DFT results

gaseous AlH2(NHMe), name: dihydrido(methylamido)aluminium | ωB97X-D3(BJ) | Hirshfeld charge on the Al atom 0.50 e | Hirshfeld charge on each lone H on the central Al -0.16 e | Hirshfeld charge on the methylamido ligand -0.18 e
CoSi$_{2}$ (cobalt disilicide) [No. 225], randomly distributed Co vacancies, 2.9 defects per 100 lattice sites, i.e. 9% of the Co sublattice, static lattice, directionally averaged | LDA + Kubo-Greenwood on PBEsol geometries (remark: not checked against measurements) | residual resistivity 25.3 μΩ cm | residual resistivity per defect concentration 8.7 μΩ cm per % of sites
the gas-phase dissociative electron attachment e⁻ + C2F4 → CF2⁻ + CF2, parent molecule: tetrafluoroethylene | ωB97M-V//ωB97X-D3(BJ) (remark: not checked against measurements) | thermochemical threshold energy at 0 K 2.65 eV
sinoite (disilicon dinitride oxide), hydrogen in an interstitial position, charge 0, spin 1/2, about Cs symmetry, nucleus: Si with 1 O at 1.62 Å and 3 N at 1.72 to 1.73 Å, 3.32 Å from the atom with the most spin, mean of 2 alike | hybrid DFT (HSE06) (remark: this charge is never the stable one; the isotropic part lacks core polarization) | isotropic ²⁹Si hyperfine coupling a 0.82 MHz | axial ²⁹Si hyperfine coupling b (A∥ = a + 2b) -0.38 MHz
a-In–Ga–Zn–O with cation ratio In:Ga:Zn = 5:1:6, O atom (bonded to 1 In and 3 Zn; 3.38 Å from the defect) at an O vacancy (charge 0; the missing O was bonded to 2 In, 1 Ga and 1 Zn; nearest metals Ga at 1.6 Å, In at 1.8 Å, Zn at 2.3 Å, In at 2.7 Å and In at 3.5 Å) | DFT (r2SCAN) (remark: such values missed their lab check; a learned potential made the glass; the sign means little, as η is near 1) | quadrupole coupling C_Q of ¹⁷O 1.13 MHz | field-gradient asymmetry η 0.96
one Cu atom on free-standing pristine monolayer 1T-TiS2 | HSE06+rVV10 on r²SCAN+rVV10 geometries (remark: the same calculation in r2SCAN+rVV10 missed its lab check) | binding energy (at its deepest site, against the free atom, positive if bound) 2.84 eV | energy relative to the free atom (at the transition state for passing through) -0.98 eV
bare Ru(0001), reaction Ru(dmbd)(CO)3 → C9H9O3Ru* + H* (by C-H scission; Ru(dmbd)(CO)3 = tricarbonyl(2,3-dimethylbutadiene)ruthenium) at a full inhibitor layer of ethanol (bound by EtOH → C2H5O* + ½ H2; 5.7 per nm²), less one molecule per cell,, 1.57 nm² cell | r²SCAN+rVV10 (remark: an unconfirmed saddle; the inhibitors move aside, over an unknown barrier) | Bader charge of the reacting Ru atom at the transition state 0.10 e | Bader charge of the reacting C atom at the transition state -0.30 e | Bader charge of the reacting H atom at the transition state -0.03 e
Ru monomer on a monolayer of Pt strained pseudomorphically to Ir(111) | transition-state theory on PBEsol with r²SCAN+rVV10's prefactor (remark: not checked against measurements; the added element's arrangement is assumed) | rate per path of hopping in the easiest direction (25 °C) 2.5e+09 s⁻¹ | rate per path of hopping in the easiest direction (100 °C) 9.5e+09 s⁻¹ | rate per path of hopping in the easiest direction (250 °C) 4.3e+10 s⁻¹